First-principles data

diamond (carbon), substitutional selenium atom, neutral charge state | HSE06 (remark: from a small supercell, whose images affect the defect strongly; rough, as an atom is too loosely held to be harmonic; rough, as it relaxed to another structure than r2SCAN's; that move may be an artifact of one k-point; rough, as its distortion may be an artifact of one k-point) | Se–C bond-stretching force constant (2 nearest C neighbours) 18.9 eV/Å² | Se–C stretching force constant for the 3rd nearest C atom 9.9 eV/Å² | Se–C stretching force constant for the 4th nearest C atom 15.2 eV/Å²